DFT results

[rVV10] orthorhombic ordered MgS0.2Se0.8 (010) [Immm], d_slab = 8.1 Å (remark: doubtful: it includes the strain energy of another functional's geometry): surface energy = 0.50 J/m^2
[HISS] GaBNP, neutral V_Ga in a sheet, 32-site supercell: calculated energy gap between occupied and unoccupied states = 0.379 eV, largest on-site spin moment = 0.415 Bohr magnetons
[DFT-LDA] monoclinic ordered Si0.5Ge0.5SSe [P21] (remark: doubtful): reciprocal of the direction-averaged inverse hole effective mass = 1.701 mₑ
[DFT (PBEsol)] tetragonal Ni2Pt2Co3Fe3 (110) [P4mm], d_slab = 7.9 Å: DOS within ~0.2 eV of EF = 0.994 states/eV per atom, spin polarization near the Fermi level = -52.53 %, largest on-site spin moment = 2.963 Bohr magnetons
[DFT (r2SCAN)] Ca2Pt2Ge [Fdd2], (100) surface, 7.3 Å film: surface energy = 1.22 J/m^2
[MACE-MPA-0 (machine-learned potential)] orthorhombic ordered Hf0.5Ti0.5GeO4 [Imm2], neutral V_O (site 1 of 4), 24-atom supercell, elemental reference states: E_form = 4.32 eV
[DFT (r2SCAN)] orthorhombic CuIr4Ca2Ge3 [C222], Al_Ge (4-fold site), 1 out of 9: DOS within ~0.4 eV of EF = 0.358 states/eV per atom
[DFT-LDA] tetragonal SnNi2U2 (100) [P4/mbm], d_slab = 6.7 Å: DOS within ~0.2 eV of EF = 2.231 states/eV per atom, spin polarization near the Fermi level = 38.40 %, largest on-site spin moment = 1.001 Bohr magnetons